DFT results

| Compound | Symmetry | System | Method | Remark | Result | measured |
|---|---|---|---|---|---|---|
| Ta₂Rh₂CuAu | #99 | 1 + 1 superlattice | DFT (r2SCAN) | - | density 14.78 g/cm³; mean distance to the nearest neighbour 2.673 Å; lattice constant a 3.322 Å; lattice constant c 8.431 Å; mean distance from Au to its 10 nearest neighbours 2.835 Å; mean distance from Cu to its 10 nearest neighbours 2.703 Å | - |
| ordered Ta₀.₅Nb₀.₅N | #57 | 2 + 2 superlattice | DFT (r2SCAN) | - | density 11.79 g/cm³; mean distance to the nearest neighbour 2.196 Å; lattice constant a 5.923 Å; lattice constant b 5.124 Å; lattice constant c 5.605 Å; mean distance from Nb to its 6 nearest neighbours 2.222 Å | - |
| MnSeS | #156 | 3 + 3 superlattice | r²SCAN+rVV10 | - | density 4.694 g/cm³; mean distance to the nearest neighbour 2.407 Å; lattice constant a 3.454 Å; lattice constant c 17.05 Å; mean distance from S to its 3 nearest neighbours 2.360 Å; mean distance from Se to its 3 nearest neighbours 2.467 Å | - |
| TaIr₂Co | #40 | - | DFT (r2SCAN) | - | density 18.51 g/cm³; mean distance to the nearest neighbour 2.618 Å; lattice constant a 4.379 Å; lattice constant b 9.454 Å; lattice constant c 5.411 Å; mean distance from Ta to its 12 nearest neighbours 2.719 Å | - |
| B₂SbP | #26 | - | hybrid DFT (HSE06) | - | density 5.020 g/cm³; mean distance to the nearest neighbour 2.032 Å; lattice constant a 3.411 Å; lattice constant b 5.962 Å; lattice constant c 5.671 Å; mean distance from Sb to its 4 nearest neighbours 2.235 Å | - |
| EuLiTeH | #129 | - | DFT (PBEsol) | - | density 6.163 g/cm³; mean distance to the nearest neighbour 2.568 Å; lattice constant a 4.234 Å; lattice constant c 8.642 Å; mean distance from H to its 4 nearest neighbours 2.390 Å | - |
| Sr2AgHgBi2 | P3m1 | 2 + 2 superlattice | DFT (PBEsol) | - | density 8.217 g/cm³; mean distance to the nearest neighbour 3.056 Å; lattice constant a 4.877 Å; lattice constant c 17.70 Å; mean distance from Ag to its 3 nearest neighbours 2.831 Å; mean distance from Hg to its 3 nearest neighbours 3.019 Å | - |
| ordered Si₀.₅Ge₀.₅S₂ | #82 | 1 + 1 superlattice | DFT (r2SCAN) | - | density 2.733 g/cm³; mean distance to the nearest neighbour 2.148 Å; lattice constant a 5.609 Å; lattice constant c 8.845 Å; mean distance from Si to its 4 nearest neighbours 2.131 Å; mean distance from Ge to its 4 nearest neighbours 2.232 Å | - |
| FeCoZnSi | Pmma | 2 + 2 superlattice | DFT (PBEsol) | - | density 7.974 g/cm³; mean distance to the nearest neighbour 2.371 Å; lattice constant a 3.889 Å; lattice constant b 5.739 Å; lattice constant c 7.771 Å; mean distance from Fe to its 13 nearest neighbours 2.537 Å | - |
| ordered Y₂Al₀.₅Ga₀.₅Sn₂ | #47 | 1 + 1 superlattice | DFT (r2SCAN) | - | density 6.036 g/cm³; mean distance to the nearest neighbour 2.973 Å; lattice constant a 4.202 Å; lattice constant b 6.771 Å; lattice constant c 8.964 Å; mean distance from Ga to its 8 nearest neighbours 3.059 Å | - |
| YGaGe | #13 | 2 + 2 superlattice | DFT (r2SCAN) | - | density 5.844 g/cm³; mean distance to the nearest neighbour 2.632 Å; lattice constant a 6.269 Å; lattice constant b 8.076 Å; lattice constant c 10.67 Å; β of the conventional cell 103.2 ° | - |
| InBiTeSe | #156 | 3 + 3 superlattice | DFT (r2SCAN) | - | density 7.080 g/cm³; mean distance to the nearest neighbour 3.091 Å; lattice constant a 4.418 Å; lattice constant c 22.08 Å; mean distance from Te to its 6 nearest neighbours 3.220 Å; mean distance from Se to its 6 nearest neighbours 3.076 Å | - |
| Zn₂Si | #225 | - | DFT (PBEsol) | - | density 5.360 g/cm³; mean distance to the nearest neighbour 2.519 Å; lattice constant a 5.817 Å; mean distance from Zn to its 4 nearest neighbours 2.519 Å | - |
| ordered RhAl₀.₅Ga₀.₅ | #164 | 3 + 3 superlattice | DFT (r2SCAN) | - | density 9.392 g/cm³; mean distance to the nearest neighbour 2.575 Å; lattice constant a 4.225 Å; lattice constant c 10.38 Å; mean distance from Al to its 8 nearest neighbours 2.584 Å; mean distance from Ga to its 8 nearest neighbours 2.596 Å | - |
| Co8NiPd | Pmmm | 1 + 1 superlattice | DFT (PBEsol) | - | density 9.726 g/cm³; mean distance to the nearest neighbour 2.414 Å; lattice constant a 2.500 Å; lattice constant b 3.470 Å; lattice constant c 12.53 Å; mean distance from Ni to its 12 nearest neighbours 2.470 Å | - |
| B₄SbAsP₂ | #6 | 2 + 2 superlattice | hybrid DFT (HSE06) | - | density 4.653 g/cm³; mean distance to the nearest neighbour 2.005 Å; lattice constant a 5.815 Å; lattice constant b 3.340 Å; lattice constant c 11.10 Å; β of the conventional cell 90.07 ° | - |
| PtAuAg₂ | #166 | 1 + 1 superlattice | DFT (r2SCAN) | - | density 15.12 g/cm³; mean distance to the nearest neighbour 2.852 Å; lattice constant a 2.854 Å; lattice constant c 28.38 Å; mean distance from Au to its 12 nearest neighbours 2.884 Å; mean distance from Pt to its 12 nearest neighbours 2.853 Å | - |
| Ta4VW | Pmmm | 1 + 1 superlattice | DFT (r2SCAN) | - | density 15.67 g/cm³; mean distance to the nearest neighbour 2.774 Å; lattice constant a 3.225 Å; lattice constant b 6.455 Å; lattice constant c 9.757 Å; mean distance from V to its 8 nearest neighbours 2.762 Å | - |
| MoWAg₂CuAl₃ | #99 | 1 + 1 superlattice | DFT (r2SCAN) | - | density 8.767 g/cm³; mean distance to the nearest neighbour 2.687 Å; lattice constant a 3.800 Å; lattice constant c 8.394 Å; mean distance from W to its 12 nearest neighbours 2.748 Å; mean distance from Mo to its 12 nearest neighbours 2.820 Å | - |
| Sn2MoWO8 | Pmm2 | 2 + 2 superlattice | DFT (r2SCAN) | - | density 7.497 g/cm³; mean distance to the nearest neighbour 2.010 Å; lattice constant a 6.649 Å; lattice constant b 6.651 Å; lattice constant c 6.462 Å; mean distance from Mo to its 6 nearest neighbours 2.036 Å | - |
| AlSb | #194 | - | DFT (r2SCAN) | - | density 5.277 g/cm³; mean distance to the nearest neighbour 2.863 Å; lattice constant a 4.142 Å; lattice constant c 6.299 Å; mean distance from Sb to its 6 nearest neighbours 2.863 Å | AlSb (F-43m): density = 4.26 g/cm³ (300 K) |
| VPd₂Pt₂ | #83 | 1 + 1 superlattice | DFT (r2SCAN) | - | density 14.85 g/cm³; mean distance to the nearest neighbour 2.710 Å; lattice constant a 6.170 Å; lattice constant c 3.842 Å; mean distance from Pt to its 12 nearest neighbours 2.750 Å; mean distance from Pd to its 12 nearest neighbours 2.747 Å | - |
| ZrScCu₄Ag₆ | #31 | 2 + 2 superlattice | DFT (r2SCAN) | - | density 8.870 g/cm³; mean distance to the nearest neighbour 2.673 Å; lattice constant a 5.044 Å; lattice constant b 10.73 Å; lattice constant c 7.176 Å; mean distance from Sc to its 16 nearest neighbours 3.069 Å | - |
| Mo3W3Ge2 | R-3 | 2 + 2 superlattice | DFT (r2SCAN) | - | density 13.45 g/cm³; mean distance to the nearest neighbour 2.541 Å; lattice constant a 7.004 Å; lattice constant c 17.17 Å; mean distance from Mo to its 14 nearest neighbours 2.880 Å; mean distance from W to its 14 nearest neighbours 2.878 Å | - |
| TaNbFe4Pt2 | P4/mmm | 2 + 2 superlattice | DFT (PBEsol) | - | density 13.89 g/cm³; mean distance to the nearest neighbour 2.637 Å; lattice constant a 3.806 Å; lattice constant c 14.64 Å; mean distance from Ta to its 12 nearest neighbours 2.658 Å; mean distance from Nb to its 12 nearest neighbours 2.657 Å | - |
| CdSbP | R3m | - | DFT (PBEsol) | - | density 6.466 g/cm³; mean distance to the nearest neighbour 2.731 Å; lattice constant a 3.756 Å; lattice constant c 16.72 Å; mean distance from Cd to its 3 nearest neighbours 2.811 Å | - |
| Sr₂Pt₆BC | #99 | 2 + 2 superlattice | DFT (r2SCAN) | - | density 13.86 g/cm³; mean distance to the nearest neighbour 2.284 Å; lattice constant a 4.035 Å; lattice constant c 20.14 Å; mean distance from B to its 5 nearest neighbours 2.197 Å; mean distance from C to its 5 nearest neighbours 2.156 Å | - |
| Sc₃InSe₃S₃ | #146 | 1 + 1 superlattice | hybrid DFT (HSE06) | - | density 4.212 g/cm³; mean distance to the nearest neighbour 2.617 Å; lattice constant a 6.635 Å; lattice constant c 18.08 Å; mean distance from S to its 4 nearest neighbours 2.612 Å; mean distance from Se to its 4 nearest neighbours 2.707 Å | - |
| MgYCuAsP | #156 | 2 + 2 superlattice | DFT (r2SCAN) | - | density 4.770 g/cm³; mean distance to the nearest neighbour 2.563 Å; lattice constant a 4.090 Å; lattice constant c 13.59 Å; mean distance from P to its 7 nearest neighbours 2.661 Å; mean distance from As to its 7 nearest neighbours 2.718 Å | - |
| TiNiPt₂AlGa | #25 | 1 + 1 superlattice | DFT (r2SCAN) | - | density 11.58 g/cm³; mean distance to the nearest neighbour 2.569 Å; lattice constant a 3.873 Å; lattice constant b 3.913 Å; lattice constant c 11.23 Å; mean distance from Al to its 12 nearest neighbours 2.699 Å | - |
| MnFeCoGa | #25 | 2 + 2 superlattice | DFT (r2SCAN) | doubtful: the cell may not be fully relaxed | density 8.067 g/cm³; lattice constant a 4.047 Å; lattice constant b 4.082 Å; lattice constant c 5.966 Å; mean distance from Mn to its 8 nearest neighbours 2.552 Å; mean distance from Fe to its 8 nearest neighbours 2.492 Å | - |
| RuIrNi₄Al₂C | #123 | 2 + 2 superlattice | DFT (r2SCAN) | - | density 9.422 g/cm³; mean distance to the nearest neighbour 2.182 Å; lattice constant a 3.733 Å; lattice constant c 15.03 Å; mean distance from Ir to its nearest neighbour 1.996 Å; mean distance from Ru to its nearest neighbour 1.907 Å | - |